DFT results

crystal; space group; case; experiment; functional; remark; result
ordered AlP₀.₅As₀.₅; No. 160; (112̄0) face, 7.9 Å slab; -; PBE0@PBE; -; ionization potential 6.33 eV
Ba2LaTaO6; C2/m; (010) surface, 6.0 Å film; -; r2SCAN; doubtful: it includes the strain energy of another functional's geometry; surface energy γ 1.06 J/m^2
B₂NP; -; thin film exposing the (112̄0) face, about 7 Å thick, orientation given in the ordered crystal's axes, with antimony in place of the outermost phosphorus; -; HSE06@PBE; -; ionization potential 4.80 eV
Bi₂Sb₂S₃Te₂Se; No. 8; two-dimensional structure, layer number N = 1; -; PBE+D3(BJ); -; cleaving energy 0.46 J/m^2
KMgAs; No. 186; (112̄0) face, 6.7 Å slab; -; HSE06@PBE; -; ionization potential 4.19 eV
B1 barium sulfide; -; (001) face, 16.1 Å slab; bulk BaS (Fm-3m): band gap = 4.0 eV; HSE06@PBE; -; computed VBM–CBM gap 3.02 eV
Ca₂CuO₂Cl₂ (calcium copper oxychloride); No. 139; (100) face, 9.6 Å slab; -; r2SCAN; doubtful: it includes the strain energy of another functional's geometry; surface energy γ 0.94 J/m^2
AlB2N3; I-4m2; (100) surface, 8.1 Å film; -; HSE06@PBE; -; computed direct gap Eg,dir 2.794 eV